Computed values

Experimentally, VO (Fm-3m) has a density of 5.758 g/cm³. r²SCAN+U predicts that vanadium monoxide (VO) [R3m, rhombohedral] has a ρ_calc of 5.46 g/cc and an energy above the convex hull of competing phases of 63 meV/atom.
r2SCAN gives ThIrGe3 [I4mm] a ρ_calc of 10.91 g/cc, a crystal binding energy relative to isolated atoms of 5.59 eV atom⁻¹ and a density of states at the Fermi level of 0.32 per eV per atom.
r²SCAN+rVV10 predicts that Mg3Mn4O8 [R-3m, rhombohedral] has a ρ_calc of 4.50 g/cc, an energy above the convex hull of competing phases of 53 meV/atom and a crystal binding energy relative to isolated atoms of 5.21 eV atom⁻¹.
r2SCAN predicts that Li2Ta2CN2 [P63mc, hexagonal] (no spin) has a ρ_calc of 10.10 g/cc, a crystal binding energy relative to isolated atoms of 6.14 eV atom⁻¹ and a density of states at the Fermi level of 0.02 per eV per atom.
PBE gives dicalcium plumbide (Ca2Pb) [Fm-3m, cubic] a ρ_calc of 4.28 g/cc, an energy above the convex hull of competing phases of 39 meV/atom and a crystal binding energy relative to isolated atoms of 2.78 eV atom⁻¹.
r²SCAN+rVV10 predicts that RbGd2GaS5 [I4/mcm] has a ρ_calc of 5.13 g/cc, an energy above the convex hull of competing phases of 94 meV/atom and a crystal binding energy relative to isolated atoms of 4.89 eV atom⁻¹.
As measured, PtSnS (orthorhombic) has a density of 10.06 g/cm³ (X-ray density). r²SCAN+rVV10 predicts that PtSnS [Pca21] has a ρ_calc of 9.94 g/cc, an energy above the convex hull of competing phases of -118 meV/atom and a crystal binding energy relative to isolated atoms of 4.90 eV atom⁻¹.
r²SCAN+U predicts that Ac2MnPdO6 [P21/c, monoclinic] has a ρ_calc of 9.01 g/cc.
r²SCAN+rVV10 gives LiBiO2 [Fdd2, orthorhombic] a ρ_calc of 7.58 g/cc, an energy above the convex hull of competing phases of 145 meV/atom and a crystal binding energy relative to isolated atoms of 3.94 eV atom⁻¹.
r²SCAN+D4 predicts that RhTe6I3 [R-3c, rhombohedral] has a ρ_calc of 5.94 g/cc and an energy above the convex hull of competing phases of -37 meV/atom.
Experimentally, BiOI (P4/nmm) has a density of 8.01 g/cm³ (tetragonal). PBE predicts that BiOI [P4/nmm] has a ρ_calc of 6.92 g/cc, an energy above the convex hull of competing phases of -28 meV/atom and a crystal binding energy relative to isolated atoms of 3.28 eV atom⁻¹.
r2SCAN gives ThHf2N2 [R-3m, rhombohedral] a ρ_calc of 12.66 g/cc, an energy above the convex hull of competing phases of 93 meV/atom, a crystal binding energy relative to isolated atoms of 7.09 eV atom⁻¹ and a density of states at the Fermi level of 0.61 per eV per atom.